Computed values

Calculations on the recoil ejection of SiH2F from the surface of H-terminated Si(111) (one H per surface Si) after addition of 3.5 HF per nm² (center-of-mass impulse on SiH2F along the outward normal, with its Si atom 0.64 Å below the highest atom and 1 Si-Si bond to the substrate, cell area 1.15 nm², T = 0 K) with r2SCAN molecular dynamics (remark: not checked against measurements) yield an estimated asymptotic outward kinetic energy of SiH2F for an initial recoil energy of 4.737 eV of 0.05 eV, an estimated asymptotic outward kinetic energy of SiH2F for an initial recoil energy of 4.842 eV of 0.20 eV and an estimated asymptotic outward kinetic energy of SiH2F for an initial recoil energy of 5.613 eV of 1.30 eV.